First-principles data

According to rev-vdW-DF2//r2SCAN+rVV10, the reaction Cu* + I* + 2 CO(g) → Cu vacancy + CuI(CO)2(g) at a top Cu atom (originally bonded to 3 I) on (110) CuI surface (surface area of 1.52 nm² per cell) (remark: not checked against measurements; includes a rearrangement of the surface; the vacancy's form may be peculiar to r2SCAN+rVV10) has an overall reaction energy per removed atom of 0.73 eV.

At the DFT (r2SCAN) level, a tungsten-on-copper substitution (W_Cu) in AlCu [C2/m, monoclinic] (Cu site with multiplicity 2 and Wyckoff letter a, axes chosen so that β = 125°) (remark: not checked against measurements) shows a relative formation energy of W (most stable site = 0) under extreme Cu-rich conditions, at which a native defect forms at no energy cost of 0.77 eV, a relative formation energy of W (most stable site = 0) under extreme Al-rich conditions, at which a native defect forms at no energy cost of 0.77 eV and a formation energy above that of the most favorable W site, for chemical potentials at the middle of their allowed range of 0.77 eV.

According to r2SCAN+rVV10, the reaction SiH2(g) + CH3* → CH2(SiH3)* (insertion in a surface bond) at a surface Si atom on otherwise H-saturated 4H-SiC(0001) (with an H-terminated Si neighbour, 0.98 nm² supercell) has a zero-point vibrational contribution to the activation energy out of the adsorbed precursor state of -0.06 eV.

At the hybrid DFT (HSE06) level, a silicon monovacancy (V_Si) in β-Si3N4 [P63/m, hexagonal] (charge -3, spin 1/2, about Cs symmetry, nucleus: N with 2 Si at 1.62 Å, 3.04 Å from the atom with the most spin, mean of 2 alike) shows an a_iso(¹⁴N) of 4.57 MHz, a nitrogen-14 anisotropic hyperfine parameter (A∥ − a)/2 of 1.17 MHz, a ¹⁴N quadrupole coupling constant e²qQ/h of 0.94 MHz, a quadrupolar asymmetry parameter η_Q of 0.12, a Voronoi spin population of the atom of 0.021 electrons and a spin-up minus spin-down s occupation in the atom's PAW sphere of 0.002 electrons.

According to DFT (PBEsol), the band of the bend of OH bonded to two Al (the highest in wavenumber of 3 such; one mode per cell) at the reacting site before the step O-H* + SiCl4 → O-SiCl3* + HCl on hydroxyl-covered (0001) face of alpha-Al2O3 with 15.3 bridged OH groups/nm² (in-plane cell area of 1.4 nm²) (remark: not checked against measurements; rough, from few k-points) has an IR intensity per cell summed over both in-plane directions of 37 km/mol.

According to optB88-vdW//rev-vdW-DF2, the surface reaction MoO(CH2CHCH2)_ads → MoO_ads + CH2CHCH2_ads over Mo(321) (remark: this method puts whole depositions too far uphill) has a ΔE of reaction with adsorbates at infinite separation of -0.42 eV.

At the B3LYP-D4/C-PCM level, the first transition state in the aqueous cleavage of the Si-N bond of Si(SiH3)2(NH2)-NHSiH3 (a cluster model of silicon-rich nitride) by acid hydrolysis with H3O⁺ (3 further explicit waters, etchant at 1 mol/L, associative path; at this point: Si-O forms and H transfer) shows a Si-N bond distance (bond to the leaving group) of 1.740 angstrom, a magnitude of the imaginary frequency ν‡ of 547 cm⁻¹, a Si···O distance for the bond being formed of 1.903 angstrom and an angle of the bond being formed to the leaving-group bond of 93 degrees.

At the HSE06 on r2SCAN geometries level, Sb-doped ZnO (P63mc, 2.08% of Zn sites substituted, 8.8×10²⁰ cm⁻³) (periodically repeated neutral impurity with 3m point symmetry, at the pure host's r2SCAN lattice constants, SOC not included) (remark: not checked against measurements; another form is close in energy, and other methods may prefer it) shows a calculated average in-gap impurity band energy relative to the VBM of 0.57 eV, a calculated lower edge of the in-gap impurity band relative to the VBM of 0.50 eV, a calculated upper edge of the in-gap impurity band relative to the VBM of 0.59 eV, an electron occupancy of the impurity band in the bandgap of 100 %, a Sb contribution to the impurity band in the band gap of 24 % and a total projected weight of the in-gap impurity states on Sb's neighbors of 51 %.

According to hybrid DFT (HSE06), Al on Si's site next to interstitial H in α-quartz SiO2 [P3221] (charge -1, spin 1/2, about C1 symmetry, nucleus: O with 1 Si at 1.57 Å and 1 Al at 1.73 Å, 2.24 Å from the atom with the most spin) (remark: this charge is never the stable one) has a ¹⁷O A-tensor eigenvalue of smallest magnitude of -39.0 MHz, an intermediate-magnitude principal value of the ¹⁷O hyperfine tensor of -39.2 MHz, a largest-magnitude principal value of the ¹⁷O hyperfine tensor of -56.1 MHz and an A_iso^core(¹⁷O) of 3.69 MHz.

At the HSE06 (relaxed in HSE06) level, interstitial hydrogen in amorphous indium gallium zinc oxide (In:Ga:Zn = 5:1:6) (site-averaged) (remark: a learned potential made the glass; not checked against measurements; the RPA puts such levels lower in energy) shows a (+1/-1) transition level below the conduction band minimum (only hydride configurations counted for charge -1) of -1.03 eV.

According to PBE0-D3(BJ)//ωB97X-D3(BJ), the gas-phase reaction HfCp2Cl2 + B(OH)(OSiH3)2 → Hf(OB(OSiH3)2)CpCl2 + CpH (second reactant: a molecular model of boron's hydroxyl; surface modeled: silica) (remark: not checked against measurements; part of the path wasn't followed, so the barrier may be higher) has an enthalpy of activation at 298 K (singlet pathway, from separated reactants) of 64.5 kJ/mol.

At the r2SCAN+rVV10 level, a shorted metal-ferroelectric-metal structure of Pca2_1 Hf0.5Zr0.5O2(001) with Mo(110) as top and bottom electrodes (8 cation planes thick, ordered alloy, bcc Mo strained to fit the film, single domain, polarization counted from cubic fluorite, with Si in place of all the outermost cations at its top interface, polarized toward the top interface, planes counted from the interface that the polarization points away from) (remark: not checked against measurements; an interface reacted) shows a N(E_F) in cation plane 1 of 0.094 per eV per cation, a N(E_F) in cation plane 2 of 0.0061 per eV per cation, a N(E_F) in cation plane 3 of 0.00036 per eV per cation, a N(E_F) in cation plane 4 of 3.6e-05 per eV per cation, a N(E_F) in cation plane 5 of 0.00010 per eV per cation and a N(E_F) in cation plane 6 of 0.00099 per eV per cation.

According to RPBE ΔSCF on r2SCAN+rVV10 geometries, a Ta atom (bonded to 5 F, and to O of the surface) of intact adsorbed TaF5 on Ru(0001) surface with a 1/4 ML p(2×2) oxygen adlayer in hcp hollow sites (areal coverage of 0.99 per square nanometer) (remark: its lab check passed, but had no case like this; its calibration, in a metal, may not carry over; less sure for a transition metal in a compound) has a binding energy of the Ta 4f7/2 photoemission line (zero at the Fermi level, calibrated using one measured line) of 26.19 eV.

According to hybrid DFT (HSE06), interstitial hydrogen in amorphous indium gallium zinc oxide (In:Ga:Zn = 1:2:1) (site-averaged) (remark: a learned potential made the glass; not checked against measurements; some of its traps are shallow in r2SCAN, and may ionise in a larger cell) has an energy of a hydroxyl with two nearby trapped electrons relative to the hydride in charge state -1 of -0.28 eV.

At the PBE0-D3(BJ) level, the gas-phase reaction TiCl3(OEt) → TiHCl3 + MeCHO (remark: not checked against measurements; the saddle lies below the separated products) shows a ΔH‡_298K for a single step of 231.9 kJ/mol and a ΔS^‡ for one step at 298 K, 1 bar of -4 J/(mol K).

According to r2SCAN+rVV10//rev-vdW-DF2, the reaction Rh(MeCp)* + H* → Rh* + MeCpH* on Rh(111) (MeCpH: 1-methylcyclopentadiene) (remark: the same calculation in rev-vdW-DF2 missed its lab check; the saddle is only one stage's, and another may be higher; DFT didn't follow the whole path; the slab's lower magnetic state isn't used) has a transition-state energy relative to the separately adsorbed reactants of 1.19 eV.

At the DD-RSH-CAM level, interstitial P in HfZrO4 [P21] (an ordered alloy) (remark: a lower state may be missing; this method missed its lab check) shows a q_max (stable charge states) of 5 e.

At the transition-state theory on rev-vdW-DF2//r2SCAN+rVV10 level, the reaction SbH3(g) → SbH2* + H* (dissociative adsorption) at the two atoms of one dimer (bare Si and bare Si) on clean (001) surface of silicon with 2×1 periodicity (A = 2.36 nm² per surface cell) (remark: r2SCAN+rVV10 missed its lab check on barriers; a lower path may exist) shows a log rate (base 10, s⁻¹ per free site) with the gas at 1 Torr as the initial state, at 400 °C of 4.3, a log rate (base 10, s⁻¹ per free site) with the gas at 1 Torr as the initial state, at 600 °C of 3.9, a log rate (base 10, s⁻¹ per free site) with the gas at 1 Torr as the initial state, at 800 °C of 3.7, a log rate (base 10, s⁻¹ per free site) with the gas at 1 Torr as the initial state, at 1000 °C of 3.6, a common logarithm of the rate constant in s⁻¹ for the adsorbed reactant to cross the barrier at 400 °C of 9.2 and a common logarithm of the rate constant in s⁻¹ for the adsorbed reactant to cross the barrier at 600 °C of 10.0.

At the RPBE on rescaled rev-vdW-DF2 geometries level, a single As-for-Ni substitution 4.2 Å under the mixed Al–Ni termination of NiAl(110) (remark: the same calculation in rev-vdW-DF2 missed its lab check on pure metals) shows an energy to replace one nickel atom with arsenic, referred to gaseous AsH3 less 3/2 H2 and to ferromagnetic solid nickel of 2.25 eV.

At the RPBE level, a single carbon adatom on a bare TiN(100) surface (remark: the same calculation in r2SCAN+rVV10 missed its lab check on barriers) shows a lowest hopping diffusion barrier of 1.320 eV.

According to DFT (LDA), rutile TiO2 ((110) film clamped to the lattice of SnO2, space group Ima2, the ideal rutile cell's axes a ≤ b) (remark: the same calculation in r2SCAN+rVV10 missed its lab check; the cell is polar, so this may be a frozen ferroelectric's response; r2SCAN+rVV10 missed a lab check of how strain shifts anatase's soft mode; undoped rutile TiO2 comes out much too soft) has an a-axis soft-mode frequency of 146 cm⁻¹, a soft-mode wavenumber along b of 146 cm⁻¹, a soft-mode wavenumber along c of 55 cm⁻¹, a proportion of the ionic dielectric response along a arising from the soft phonon of 0.61, a proportion of the ionic dielectric response along b arising from the soft phonon of 0.61 and a fraction of the c-axis ionic permittivity due to the soft mode of 0.37.

At the rev-vdW-DF2 level, Mo(cyclo[CCHCHCHCHCH]) adsorbed on Si-terminated tetragonal MoSi2(112) shows a shortest Mo-Si distance (adsorbate Mo, surface Si) of 2.55 angstrom, a shortest adsorbate-surface Mo-Mo bond length of 3.23 angstrom, a shortest C-Si distance (adsorbate C, surface Si) of 1.91 angstrom, a longest molybdenum-carbon bond length in the adsorbate of 2.37 angstrom and a largest C-C bond length inside the adsorbate of 1.45 angstrom.

At the HSE06 on r2SCAN geometries level, a Zn atom (bonded to 4 O; 3.42 Å from the defect) at interstitial H (charge -1; as H on metal; nearest metals Zn at 1.6 Å, In at 2.0 Å, Ga at 2.9 Å, Ga at 3.1 Å and In at 3.3 Å) in amorphous InGaZnO4 with a low mass density of 5.24 g cm⁻³ (remark: such values missed their lab check; a learned potential made the glass; usually not the lowest form at this charge) shows a ⁶⁷Zn C_Q of 18.4 MHz.

At the DFT (r2SCAN) level, N on O's site in amorphous Ga2O3 (remark: a learned potential made the glass; not checked against measurements, and a related check on crystals missed) shows a site-to-site standard deviation of the oxygen vacancy filling energy (from ½N2, charge 0 → -1, E_F at the conduction band minimum) of 0.52 eV and a site-to-site standard deviation of the oxygen vacancy filling energy (from ½N2, charge +2 → -1, E_F at the conduction band minimum) of 0.81 eV.

At the ωB97X-D3(BJ) level, the transition state of the gas-phase abstraction Si(CH3)3(N(CH3)2) + OH → Si(CH2)(CH3)2(N(CH3)2) + H2O (doublet reaction channel) shows a magnitude of ν_imag of 1340 cm⁻¹, a Hirshfeld partial charge summed over the first reactant's atoms of 0.14 e and an α minus β electron population on the first reactant's atoms of 0.40.

At the hybrid DFT (HSE06) level, interstitial H near the amorphous-SiO2-on-amorphous-InGaZnO4 interface (model 2) (host a-InGaZnO4, depth from interface 2: 0.8 Å, bonded neighbors: 1 O at q = +1, 1 Ga and 1 In at q = -1) (remark: one site in one model) shows a net spin moment of the cell at charge +1 of 0.00 μB, a minimum bond length at the H atom (H–O bond), charge state +1 of 0.965 angstrom and an IAO charge on the hydrogen atom (q = +1) of 0.40 e.

At the PBEsol + dilute-defect thermodynamics level, an aluminum monovacancy (V_Al) in TiAl2 [Cmmm, orthorhombic] (the 2d Al site, with the a axis shorter than b) (remark: not checked against measurements) shows an effective defect formation energy in the stoichiometric compound at low temperature of 1.76 eV.

At the ωB97X-D3(BJ) level, gaseous benzotriazole⁻ (doublet, anion of: benzotriazole) (remark: more diffuse functions might bind the anion more; the ion is at best metastable) shows a r(C–H) of 1.096 angstrom, a minimum C-C bond length of 1.396 angstrom, a largest bonded C–C distance of 1.435 angstrom, a length of the shortest C-N bond of 1.350 angstrom, a largest carbon–nitrogen bond length of 1.358 angstrom and a r(N–H) of 1.002 angstrom.

At the LC-ωPBE-D3(BJ)/SMD//B3LYP-D4 level, Si-O scission by OH⁻(aq) in Si(OH)3-OSn(OH)3 (Sn silicate cluster) (associative attack at 1 molar etchant, with 3 more water molecules included explicitly) (remark: this method missed its lab check; includes the metal's uptake of water; the metal may hold too few waters; forms with a further bridge, which can be much lower, were left out) shows a ΔG(separated reactants → reactant complex) at 25 °C of -75.8 kJ/mol, a free energy of activation from the separated reactants to the first transition state at 25 °C (Si–O bond formation with 2 hydrogen transfers) of 16.2 kJ/mol, a Gibbs energy of the addition intermediate at 25 °C measured from the isolated reactants of -29.4 kJ/mol, a Gibbs free energy of TS2 (Si–O bond cleavage) relative to the separated reactants at 25 °C of -22.6 kJ/mol and a Gibbs energy ΔG of the post-reactive complex relative to the reactants at infinite separation (25 °C) of -71.8 kJ/mol.

According to r2SCAN-D4//ωB97X-D3(BJ), the dissociation of gaseous Os(OH)2 into Os(OH) and OH (remark: not checked against measurements; a ground state's spin is unsure) has a bond dissociation energy at 0 K of 4.36 eV.

At the PBEsol ΔSCF on r2SCAN+rVV10 geometries level, a Sn atom (in C6H18N3Sn; bonded to 3 N, and to 3 O of the surface) of the adsorbed product of the step O-H* + Sn(NMe2)4 → O-Sn(NMe2)3* + HNMe2 on hydroxylated monoclinic HfO2(001), with 7.6 bridging OH per nm² (coverage 0.95 per nm²) (remark: not checked against measurements; the product may have lower forms) shows a core-level Sn 3d5/2 binding-energy shift (relative to Sn bonded to 4 N in gaseous Sn(NMe2)4) of -0.47 eV.

According to RPBE-D3//r2SCAN+rVV10, the RuO4/AlN(10-10) adsorption system with a bare substrate (adsorbed as the whole molecule, 1.08 per square nanometre) (remark: not checked against measurements; partly dissociated, with a bond stretched by over 18%; the gap nearly closes, so it's sensitive to the cell and method) has an electronic adsorption energy ΔE_ads, exothermic negative of -3.24 eV.